Simulation summary

BaSiB2O6 in R-3, rhombohedral | a learned potential, on a structure that the potential relaxed and DFT didn't | mean atomic volume of the structure optimised with a machine-learned potential and not with DFT 10.86 Å³ per atom | E_f (MLIP energy and geometry, not DFT-relaxed) -3.017 eV atom⁻¹ | ΔE_MLIP vs. competing phases (MLIP-relaxed, not DFT-relaxed) 108 meV/atom